compound & space group & system & functional & thermopower S with 1e+18 carriers/cm³ at 600 K [μV K⁻¹] & thermopower S with 1e+19 carriers/cm³ at 600 K [μV K⁻¹] & thermopower S with 1e+20 carriers/cm³ at 600 K [μV K⁻¹] & thermopower S with 1e+21 carriers/cm³ at 600 K [μV K⁻¹] \\
\hline
LiBa2B5O10 & P21/m & holes & r2SCAN+SOC & 764 & 566 & 367 & 171 \\
Ca2SnS4 & Pnma, #62 & n-type carriers & HSE06+SOC & -651 & -453 & -257 & -77 \\
monoclinic Li2ZrO3 & C2/c & holes & r2SCAN+SOC & 822 & 624 & 427 & 243 \\
Cd2GeP4 & Pnma, #62 & holes & HSE06+SOC & 587 & 390 & 203 & 72 \\